Calculated properties

compound & system & functional & remark & segregation energy from a substitutional site in bulk Ru (negative if bound) (most stable site) [eV] \\
\hline
Mg at the (11-22)[1-100] symmetric tilt grain boundary of hcp Ru & one solute atom per 0.95 nm² & RPBE & the same calculation in r2SCAN missed its lab check & -0.46 \\